Calculated properties

SiC (polytype 4H, P63mc) with 3.8×10²⁰ cm⁻³ of Al impurities at 0.781% occupancy of the C sublattice, periodic neutral impurity centers of 3m symmetry, pseudo-cubic site with a first shell of 4 Si, pristine r2SCAN lattice vectors, non-SOC calculation
functional: DFT (r2SCAN)
remark: not checked against measurements
calculated undoped host band gap: 2.605 eV

glassy In₂O₃, O atom (bonded to 3 In; 2.50 Å from the defect) at interstitial H (charge -1; as H on metal; nearest metals In at 1.8 Å, In at 2.0 Å, In at 3.1 Å, In at 3.2 Å and In at 3.2 Å)
functional: DFT (r2SCAN)
remark: such values missed their lab check; a learned potential made the glass; usually not the lowest form at this charge
electric quadrupole coupling constant C_Q of the O-17 nucleus: 3.97 MHz
electric field gradient asymmetry parameter: 0.24

a-InZnO (In:Zn = 5:1), In atom (bonded to 6 O; to 7 O without the defect; 2.93 Å from the defect) at interstitial H (charge -1; as a hydroxyl; nearest metals Zn at 2.4 Å, In at 2.6 Å, In at 2.6 Å, In at 2.7 Å and In at 2.9 Å)
functional: DFT (r2SCAN)
remark: not checked against measurements; a learned potential made the glass; metals trap two of the electrons, and in HSE06 such forms are almost never as stable as charge +1; includes a lasting rearrangement of the glass; without the cell's charged background, about 0.2 eV higher per unit of positive charge; with the core hole its sign may differ
initial-state contribution to the In 1s binding energy shift from the average over In atoms in the defect-free film: -0.10 eV
In 1s binding energy shift without final-state effects, relative to the same atom in the absence of the defect: -0.35 eV

HfO₂ [Pca2₁], (Sc(Hf)–Ta(Hf)) defect complex, charge -1, spin 1/2, about C1 symmetry, nucleus: O with 1 Ta at 2.04 Å and 2 Hf at 2.11 to 2.14 Å, 2.04 Å from the atom with the most spin
functional: PBEsol on HSE06 geometries
remark: the electron may be partly the host's own
isotropic ¹⁷O hyperfine constant A_iso: 4.20 MHz
anisotropic ¹⁷O hyperfine coupling constant b (A∥ = a + 2b): -3.72 MHz
¹⁷O NQCC: 2.31 MHz
site spin magnetisation (Voronoi-cell integration): 0.044 electrons

GaSb (F-43m) with B on 3.12% of the Ga sites (5.5×10²⁰ cm⁻³), periodic array of neutral dopants, at the undoped r2SCAN+rVV10 lattice, no spin-orbit coupling
functional: TASK on r²SCAN geometries
remark: not checked against measurements
cell volume times rms matrix element of the dopant potential between conduction states separated by 0.89 Å⁻¹ and lying 0.14 eV from the band edge: 130 eV Å³

amorphous In-Ga-Zn oxide (In:Ga:Zn = 4:1:1), In atom (bonded to 6 O; 3.22 Å from the defect) at interstitial H (charge +1; as a hydroxyl; nearest metals In at 2.4 Å, In at 2.6 Å, In at 2.7 Å, Ga at 2.8 Å and Ga at 2.8 Å)
functional: DFT (r2SCAN)
remark: such values missed their lab check, which had only other elements; a learned potential made the glass; includes a lasting rearrangement of the glass
¹¹⁵In quadrupolar coupling constant C_Q: -240 MHz
electric field gradient asymmetry parameter: 0.37

antipolar Pbca ZrO₂ co-doped with 6.25% Al and 3.12% Si on the cation sublattice and charge-compensated by 1.56% vacancies on the O sublattice, unstressed, disorder represented by a single Zr₂₉Al₂SiO₆₃ quasirandom cell
functional: HSE06 on r²SCAN+rVV10 geometries
remark: not checked against measurements; the polar phase is strongly distorted
energy relative to the polar orthorhombic Pca2_1 phase: 23.6 meV per formula unit

Ge(100)-(2×1), with one OH and one H on each dimer, and every OH on the same side of the row, Zn atom (in C2H5Zn; bonded to C, and to 2 O of the surface) of the adsorbed product of the step O-H* + ZnEt2 → O-ZnEt* + C2H6, coverage 0.78 per nm²
functional: PBEsol ΔSCF on r²SCAN+rVV10 geometries
remark: its lab check passed, but had no case like this; its calibration, in a metal, may not carry over; the product may have lower forms
Zn 2p3/2 binding energy (referenced to the vacuum level of the adsorbate-free surface, calibrated to one measured line): 1026.55 eV

W(110) with 14.2 Cl atoms per nm² coadsorbed with a pre-existing (2×1) half monolayer of O in three-fold hollow sites, removal of one surface atom as WOCl4(g), surface area of 1.13 nm² per cell
functional: rev-vdW-DF2//r²SCAN+rVV10
remark: not checked against measurements; a rebuilt layer, which a real surface needn't reach; an upper bound
ΔE_removal at the most favorable site found, with any ligands drawn from the surface: 1.76 eV

gaseous SiH(SH), name: hydrido(sulfanyl)silicon
functional: binary-encounter-Bethe (BEB) theory on G0W0 levels//ωB97X-D3(BJ)
remark: not checked against measurements
10 eV total electron ionisation (EI) cross-section: 0.169 Å²
12 eV total electron ionisation (EI) cross-section: 0.854 Å²
15 eV total electron ionisation (EI) cross-section: 2.34 Å²
20 eV total electron ionisation (EI) cross-section: 4.56 Å²
30 eV total electron ionisation (EI) cross-section: 7.16 Å²
50 eV total electron ionisation (EI) cross-section: 8.60 Å²

the reaction Ni(CH2CHCH2)(Cp)* → Ni(cyclo[CCHCHCHCH])(CH2CHCH2)* + H* on Ni/Si-terminated NiSi(111) precovered with 3.5 CH3 per nm², 1.16 nm² cell
functional: harmonic transition-state theory on r²SCAN+rVV10//rev-vdW-DF2
remark: the same calculation in rev-vdW-DF2 missed its lab check on clean surfaces' barriers; the barrier may be far too high, as the path may not begin at the reactant's lowest pose; the layer rearranges into a higher form than its reference, and a lower one may exist; may be too fast, as any rise to the separated fragments isn't counted
log10 of the reactive sticking probability at 300 °C, assuming no blocking by the layer: -4.5

hydroxylated (101) face of α-cristobalite SiO₂ with 4.9 OH nm⁻² present as single silanols, band of the bend of CH bonded to two C and Hf (the 6th highest in wavenumber of 6 such; 6 modes per cell) at the reacting site after the step O-H* + HfCp2Me2 → O-Hf(C5H5)2Me* + CH4, in-plane cell area of 1.6 nm²
functional: rev-vdW-DF2
remark: not checked against measurements; the product may have lower forms
IR intensity per cell from the dynamic dipole normal to the surface: 52 km/mol

AlN(0001) with 3/4 ML of F (1 ML = one per top-layer Al atom), surface Al atom (bonded to 3 N, and to Cl of the adsorbate; 1.8 Å below the adsorbate-free surface's top heavy atom; one of 2 alike) beside intact adsorbed BCl3, θ = 1.00 nm⁻²
functional: r²SCAN ΔSCF on r²SCAN+rVV10 geometries
remark: its lab check passed, but had no case like this; the slab has an unscreened polarization field; the slab's own field lowers the top's lines by roughly 0.55 eV against the substrate's; a bond of the surface opens
Al 2p3/2 BE shift from the substrate signal: 0.29 eV
initial-state part of BE(Al 2p3/2) − BE(substrate Al 2p3/2): 0.20 eV

a-InGaZnO (In:Ga:Zn = 1:1:4), O atom (bonded to 4 Zn; 3.71 Å from the defect) at an O vacancy holding one H (charge -1; as H on metal; the missing O was bonded to 1 Ga and 2 Zn; nearest metals Ga at 1.6 Å, Zn at 1.7 Å, Zn at 2.3 Å, Zn at 3.1 Å and Zn at 3.2 Å)
functional: HSE06 on r²SCAN geometries
remark: such values missed their lab check; a learned potential made the glass; metals trap two of the electrons, and in HSE06 such forms are almost never as stable as charge +1
electric quadrupole coupling constant C_Q of the O-17 nucleus: -2.24 MHz

amorphous GeS2, reaction S-S + HBr → S-Br + H-S of one molecule with one S-S bond, at the bond with the lowest transition state found
functional: r²SCAN+rVV10
remark: barely checked against measurements; a learned potential made the glass; probably about 0.2 eV too low, to judge by coupled cluster on molecules
transition-state energy above the molecule's lowest state beside the bond: 1.05 eV

4H-SiC, (Al(Si)–Cᵢ) defect complex, most stable configuration of each charge state
functional: hybrid DFT (HSE06)
remark: not checked against measurements
lowest principal elastic dipole moment at charge 0 (positive sign: defect expands the lattice): 12.1 eV
median of the three elastic dipole tensor eigenvalues for the defect with charge 0 (positive when the crystal tends to expand): 14.8 eV
highest principal component of the elastic dipole tensor, P_max (charge state 0, positive for expansion of the host): 33.8 eV